Simulation summary

1. methylated amorphous SiO2 (a model of SiOCH), with 2.8 Si-CH3 and 1.4 OH per nm², (dimethylamino)dimethyl(octyl)silane adsorbed, 2.90 nm² cell: r²SCAN+rVV10 (remark: not checked against measurements; one patch of a glass that a learned potential made; the slab may have a lower form) non-dissociative adsorption energy (negative if bound) -1.12 eV